Calculations on the (10-10) facet of 3R delafossite YCuO2 (4.1 Å slab) with DFT (PBEsol) yield a calculated energy band gap of 0.00 eV. Experiment gives bulk YCuO2 (phase not stated) an optical gap of 3.5 eV.
Calculations on Au substituting for Cu (4-fold site) in Ca2Cu3NiAs4 (space group P-4m2) (1 in 12) with PBEsol+DMFT yield a maximum dynamically screened moment of a d shell in the paramagnetic state of 0.177 μ_B and a largest equal-time local magnetic moment of any d shell of 0.983 μ_B.